formula	symmetry	case	theory	remark	result
In4Ga3P6As	Cm	neutral P-on-In antisite (site 3 of 4), 28-atom cell, from the pure elements	PBE	doubtful: it includes the strain energy of another functional's geometry	defect formation enthalpy ΔH_f 2.04 eV
Ga2SeS	R3m	sheet, 2 layers	optB88-vdW	doubtful	ionisation energy 6.16 eV
LiNiO6I(11-20) surface	P312, no. 149	d_slab = 7.5 Å	vdW-DF2	-	theoretical band gap 0.00 eV
MoSSe	P6_3mc, no. 186	two-dimensional structure, 1 monolayer	PBE+D3(BJ)	doubtful	conduction band minimum below the vacuum level 3.56 eV
NbTiO4	Cmmm	(010) surface, 10.2 Å film	PBE	-	electronic DOS in a window of about ±0.2 eV centered on the Fermi energy 0.595 states/eV per atom
w-BN(10-10) surface	-	d_slab = 8.9 Å	PBE	-	ionisation energy 6.33 eV
chalcopyrite CuAlS2	I-42d, no. 122	neutral S monovacancy (V_S), relative to the pure elements, supercell of 32 atoms	PBEsol	-	defect formation enthalpy ΔH_f 3.49 eV
Ni2GeSi	Pmm2, no. 25	-	PBE	-	E_form -0.31 eV/atom